clean Ru(0001), C atom (bonded to 2 H, N and C; C-N 1.45 Å, C-C 1.53 Å) of intact adsorbed Zr(NEtMe)4, adsorbed at an areal density of 0.63/nm² by r²SCAN ΔSCF on r²SCAN+rVV10 geometries (remark: its lab check passed, but had no case like this; the hole is probably overscreened in this small cell; a charge-transfer final state, so the main line may lie higher) -> binding energy of the C 1s photoemission line (zero at the Fermi level, calibrated using one measured line) 286.10 eV
CH2 adsorbed on α-cristobalite SiO2(101) with 2.4 OSiMe3 and 2.4 OH per nm², coverage 0.61 per nm², reacted: C2H5 (with CH3 from the surface, on Si) by rev-vdW-DF2//r²SCAN+rVV10 (remark: not checked against measurements; one of several forms of this termination; other products may be lower) -> reaction energy for chemisorption from the gas, with reaction at the surface (negative = exothermic) -4.44 eV
Pt(111), with a quarter layer of O in fcc hollows (2×2), surface Pt atom (bonded to 9 Pt, and to C of the adsorbate; 1.0 Å below the adsorbate-free surface's top heavy atom; one of 2 alike) beside the adsorbed product of the step RuCp2 → Ru(C5H5)* + C5H5*, coverage 0.94 per nm² by r²SCAN on r²SCAN+rVV10 geometries (remark: the program warned about the relaxation's electronic state; the product may have lower forms) -> ground-state partial charge on Pt from Bader analysis 0.04 e, final-state partial charge on Pt from Bader analysis, including the charge of the core hole 0.09 e, difference between the highest and lowest initial-state Pt 4f7/2 shifts of like atoms 0.19 eV
Cl_1 on Ag(110) by transition-state theory on RPBE with r²SCAN+rVV10's prefactor (remark: the same calculation in r2SCAN+rVV10 missed its lab check on barriers) -> hopping rate per path in the easiest direction at 25 °C 8.4e+08 s⁻¹, hopping rate per path in the easiest direction at 100 °C 2.6e+09 s⁻¹, hopping rate per path in the easiest direction at 250 °C 9.2e+09 s⁻¹